DFT results

FePd5Pt6 (Cmmm) / r2SCAN meta-GGA / site moments (Fe): 3.57 μB
SrZn2 (P63/mmc) / r2SCAN meta-GGA / elastic constant (C11): 63.6 GPa / elastic constant (C12): 24.4 GPa / elastic constant (C13): 23.9 GPa / elastic constant (C33): 106 GPa / elastic constant (C44): 22.1 GPa
copper(II) hexafluoroarsenate (#2) / r2SCAN+U+rVV10 / volume: 11.7 Å³/atom
MgPd14Au (#38) / r2SCAN meta-GGA / calculated band gap with spin-orbit coupling: 0.00 eV
GaIrSe3 (P21/m) / r2SCAN+rVV10 / mean Bader basin volume (Ga): 15.8 Å³ / mean Bader basin volume (Ir): 17.6 Å³ / mean Bader basin volume (Se): 27.2 Å³
C10H10Br2CdN2 (#58) / r2SCAN+rVV10 / mean Bader charge (N): -1.33 e / mean Bader charge (H): 0.09 e / mean Bader charge (Cd): 1.15 e / mean Bader charge (C): 0.20 e / mean Bader charge (Br): -0.65 e
BaRhPdBi2 (P21/m) / r2SCAN+rVV10 / volume: 25.3 Å³/atom
chromium(V) fluoride (#19) / r2SCAN+U+rVV10 / mean Bader charge (Cr): 2.48 e / mean Bader charge (F): -0.50 e
YMg5In6 (Immm) / r2SCAN meta-GGA / unscreened plasma energy of free electrons: 6.04 eV / least unscreened plasma energy over polarisations: 5.74 eV / lowest plasmon: 11.78 eV / plasmonic quality −ε1/ε2 at 633 nm: 0.79 / sunlight absorbed by an opaque piece: 23 % / daylight through a 10 nm film: 17 %
TiV5Ga2 (P-4m2) / r2SCAN meta-GGA / states at the Fermi level per eV per atom of its element (Ti 3d): 1.11 / states at the Fermi level per eV per atom of its element (V 3d): 1.00 / states at the Fermi level per eV per atom of its element (Ga 4s): 0.020 / states at the Fermi level per eV per atom of its element (Ga 4p): 0.27
Sr2Ag4GaSn3 (#115) / r2SCAN meta-GGA / resistivity times mean free path along worst axis: 21.0 ×10⁻¹⁶ Ω m²
La6Ge2AsSe3 (#12) / r2SCAN+rVV10 / permittivity at 633 nm (ε1): 5.6 / permittivity at 633 nm (ε2): 6.5
C13H11N3O2 (#9) / r2SCAN+rVV10 shifted to the HSE06 gap / refractive index at long wavelengths: 2.12 / electronic permittivity: 4.51 / refractive index at 589 nm: 2.96 / birefringence at long wavelengths: 0.899 / birefringence at 589 nm: 2.140 / onset of direct absorption at 1 per μm: 2.19 eV
Ba2Ni3 (#164) / r2SCAN+rVV10 / colour CIELAB (L*): 74 / colour CIELAB (a*): 0.00 / colour CIELAB (b*): -1 / colour CIELAB (C*): 1
ScAg2In4 (#123) / r2SCAN meta-GGA / states at the Fermi level: 0.34 per eV per atom
strontium metasilicate (#33) / r2SCAN meta-GGA / electrons per atom (filled shells, Si 3p): 0.9 / band centre from the valence band top (filled shells, Si 3p): -3.72 eV / electrons per atom (filled shells, O 2p): 5.2 / band centre from the valence band top (filled shells, O 2p): -1.93 eV
Ba2HfSe4 (#139) / r2SCAN+rVV10 / hole mass (in the ab plane): 1.4 m_e / hole mass (along c): 0.46 m_e
Pb2Gd2O7 (Fd-3m) / r2SCAN meta-GGA / net magnetic moment: 0.00 μB/atom
In4GaSn (#12) / r2SCAN meta-GGA / mean Bader basin volume (In): 26.8 Å³ / mean Bader basin volume (Ga): 20.3 Å³ / mean Bader basin volume (Sn): 31.5 Å³
strontium amide (#141) / GW (G0W0 from r2SCAN) / calculated band gap: 5.22 eV
LiCe(CN2)2 (#11) / r2SCAN meta-GGA / nearest neighbours (C–N): 1.22 Å / nearest neighbours (Li–N): 2.06 Å / nearest neighbours (Ce–N): 2.55 Å
MnFeGa (Pnma) / r2SCAN meta-GGA / mean Bader basin volume (Mn): 12.2 Å³ / mean Bader basin volume (Fe): 12.8 Å³ / mean Bader basin volume (Ga): 14.6 Å³
Ba2Ag3In6 (P-62m) / r2SCAN meta-GGA / bulk modulus: 46 GPa
MgFeAl9 (#194) / r2SCAN meta-GGA / nearest neighbours (Fe–Al): 2.40 Å / nearest neighbours (Mg–Al): 3.17 Å